Calculated properties

With r²SCAN+rVV10, we obtain for Im-3m Li(100) on Fm-3m Pd(100) an ideal work of separation (W_sep) of 3.29 J/m², a shortest distance across the interface of 2.49 angstrom and a junction contact potential of -2.12 eV.
Calculations on CdTeI (C2/m) with r²SCAN+rVV10 yield a B_0 of 18 GPa.